Computed values

Within HSE06, a neutral In-site vacancy (site 4 of 6) in In6Ni3Pd [P3m1, trigonal] (30-atom cell, from the pure elements) (remark: doubtful: it includes the strain energy of another functional's geometry) is found to have a ΔEf of 1.67 eV.
A neutral S-site vacancy (site 3 of 4) in Pb5Mg2S4Se3 [R3m, rhombohedral] (42-atom cell, from the pure elements) was studied in PBEsol (remark: doubtful: it relaxed to a cell whose proportions differ from the given one's by over 8%), where its ΔEf equals 1.98 eV.
A neutral Zn vacancy (site 2 of 3) in ZnO [R3m] (24-atom cell, O-rich) was studied in HSE06 (remark: doubtful: it includes the strain energy of another functional's geometry), where its ΔEf equals 3.72 eV.
Within rVV10, neutral antisite S on the Mo sublattice in Mo2WS6 [Cm, monoclinic] (36-atom cell, from the pure elements) is found to have a ΔEf of 5.63 eV.
Within HSE06, a neutral Cu-on-Pt antisite (next to 4 Cu and 8 Pt) in Pt3Cu2 [P4/m] (30-atom cell, Pt-rich) (remark: doubtful: it includes the strain energy of another functional's geometry) is found to have a ΔEf of 0.07 eV.
Within LDA, a neutral Ga-site vacancy (next to 2 As and 2 Sb) in ordered Ga0.8Al0.2As0.4Sb0.6 [Cm, monoclinic] (30-atom cell, from the pure elements) (remark: doubtful: it includes the strain energy of another functional's geometry) is found to have a ΔEf of 2.74 eV.
Neutral antisite Rh on the Pt sublattice in Pt2Rh4Sc2B [I4/mmm, tetragonal] (36-atom cell, from the pure elements) was studied in r²SCAN+SOC (remark: doubtful: it includes the strain energy of another functional's geometry), where its ΔEf equals 0.50 eV.
A neutral B vacancy (site 1 of 3) in CrB2 [P63/mmc] (48-atom cell, B-rich) was studied in MS0 (remark: doubtful: it includes the strain energy of another functional's geometry), where its ΔEf equals 1.50 eV.